Calculated properties

r2SCAN run on Zr5Sn3B in P63/mcm finished: plasma frequency ω_p = 2.7 eV, root-mean-square Fermi velocity = 0.34 ×10⁶ m/s, spin-summed density of states at the Fermi energy = 0.50 per eV per atom, electron–phonon coupling constant λ = 0.35, λ_tr = 0.37, phonon energy at which the cumulative transport electron-phonon coupling reaches half its total = 16 meV
PBEsol with spin–orbit coupling run on Pt2Te3 in R-3m finished: ω_p (E ∥ a) = 4.0 eV, ħω_p,c = 2.3 eV